With r2SCAN, we obtain for V7Au in Pm-3, No. 200 a nearest-neighbour V–V distance of 2.32 angstrom and a nearest-neighbour V–Au distance of 2.70 angstrom.
Calculations on BaSr2MoN4 in Pmn2_1, No. 31 with r2SCAN with spin–orbit coupling yield a VB spin splitting of 0.00 meV, a valence-band spin-splitting coefficient α of 0.10 eV Å and a spin splitting Δ_CB of 7 meV.
With r2SCAN, we obtain for SrPtSeO6 in P312, No. 149 an O-site V_zz of -15.4 ×10²¹ V/m², a η of the EFG at O of 0.71, a magnitude of C_Q(O) of 9.53 MHz and a maximum oxygen nuclear quadrupole resonance (NQR) frequency of 2.64 MHz.
Calculations on Pt2Ga in Pmma, No. 51 with r2SCAN yield a R(450 nm) of 58 %, a R(550 nm) of 61 %, a R(633 nm) of 64 % and a R(650 nm) of 65 %.
With r2SCAN, we obtain for V4W5Mo in P4/mmm, No. 123 a calculated VBM–CBM gap of 0.00 eV.
Calculations on MnZrO3 in R3c, No. 161 with r2SCAN+U yield a K/G of 2.35, a longitudinal speed of sound of 7.23 km/s, a transverse speed of sound of 3.77 km/s, a mean sound speed of 4.22 km/s, a θ_Debye of 545 K and a minimum lattice thermal conductivity of 1.5 W/m-K.
Calculations on Ho3Ir in Pnma with r2SCAN yield an average QTAIM atomic volume of Ho of 22.6 Å^3 and an average QTAIM atomic volume of Ir of 36.3 Å^3.
Calculations on Li3Mg2MoO6 in C2/m, No. 12 with r2SCAN+U yield an average Bader charge of Li of 0.90 e, an average Bader charge of Mg of 1.75 e, an average Bader charge of Mo of 2.61 e and an average Bader charge of O of -1.47 e.
With r2SCAN, we obtain for Pr3Co3Ga in Cmcm a largest local spin moment inside an atomic sphere, neglecting 4f moments of 1.55 Bohr magnetons and an energy difference E_non-AM − E_AM between the most stable non-altermagnetic and altermagnetic orders of -112 meV per magnetic atom.
Calculations on C14H15N3O4S in P-1, No. 2 with r2SCAN+rVV10 yield an electron occupation of the 2p subshell per nitrogen atom of 3.0, a centre of gravity of the occupied N 2p states with respect to the top of the valence band of -6.59 eV, an electron occupation of the 3p subshell per sulfur atom of 4.4 and a centre of gravity of the occupied S 3p states with respect to the top of the valence band of -1.12 eV.
With HSE06, we obtain for BaCuTeO6 in P312 a max abs(m) in Cu atomic spheres of 0.50 Bohr magnetons and a max abs(m) in O atomic spheres of 0.22 Bohr magnetons.
With r2SCAN, we obtain for 119Sn Mössbauer spectroscopy of MgIr2Sn in P4/mmm, No. 123 an isomer shift (IS) at the Sn site relative to CaSnO3 or SnO2 of 1.10 mm/s, a quadrupolar splitting for Sn of -0.17 mm/s, a Sn-site V_zz of 2.09 ×10²¹ V/m² and a η of the EFG at Sn of 0.00.
With r2SCAN, we obtain for ThGeN in P2_1/m, No. 11 a resistivity–mean free path product along the worst axis of 57.4 ×10⁻¹⁶ Ω m².
Calculations on LaPt4Zn in F-43m, No. 216 with r2SCAN yield an interband ε_2 at 0.5 eV of 50, an interband ε_2 at 0.75 eV of 20, an interband ε_2 at 1 eV of 50, an interband ε_2 at 1.25 eV of 36, an interband ε_2 at 1.5 eV of 25 and an interband ε_2 at 2 eV of 24.
With r2SCAN, we obtain for Ca3Mg7Zn2 in R-3m, No. 166 a CIELAB lightness L* of 88, an a* value of 1, a CIELAB b* (+ yellow, − blue) of 3 and a C*_ab of 4.
With GW (G₀W₀@r2SCAN), we obtain for Zn3BeS4 in I-42m a calculated VBM–CBM gap of 4.42 eV.